Computed values

DFT-r2SCAN gives Y2ZnGa3 [Fmmm] a field gradient Vzz (Zn) of 5.50 ×10²¹ V/m², a field gradient's asymmetry (Zn) of 0.03, a quadrupole coupling size (Zn) of 16.2 MHz and a highest NQR line (Zn) of 4.86 MHz.
DFT-r2SCAN predicts that BaAg2Al4 [Cmmm] has an electrons per atom (filled shells, Ba 5p) of 6.0, a band centre from the Fermi level (filled shells, Ba 5p) of -13.51 eV, an electrons per atom (filled shells, Ag 4d) of 9.8, a band centre from the Fermi level (filled shells, Ag 4d) of -5.49 eV, an electrons per atom (filled shells, Al 3p) of 2.2 and a band centre from the Fermi level (filled shells, Al 3p) of -3.57 eV.
r2SCAN+rVV10 gives C3H7NO4 [Pna21] an electron mass (along b) of 2.5 m_e, an electron mass (along a) of 6.2 m_e and an electron mass (along c) of 9.7 m_e.
r2SCAN+U gives Mn2GaO4 [P4122] a nearest neighbours (Mn–O) of 1.94 Å and a nearest neighbours (Ga–O) of 1.95 Å.